GGA-PBEsol gives ordered Hf<sub>0.25</sub>Zr<sub>0.75</sub>O<sub>2</sub> (P-4m2, no. 115) (uniaxial ε_[110] = +2%, ε<sub>⊥</sub> = 0) a ΔE vs. the undeformed cell of 6.009 meV atom⁻¹ and a longitudinal stress in uniaxial tension (+) or compression (−) of 9.140 GPa.
GGA-PBEsol gives GaBAs<sub>2</sub> (R3m, no. 160) ((10-10) biaxial strain, ε = +1%) (remark: without LO-TO splitting) a highest Γ-point phonon frequency of 626 cm-1.
GGA-PBE gives scandium orthotantalate (Pmn2<sub>1</sub>, no. 31) a calculated lowest direct band-gap energy E<sub>dir</sub> of 4.196 eV.
SevenNet-0 (machine-learned potential) gives RhNi (R-3m, no. 166) a volume of 12.7 A^3/atom.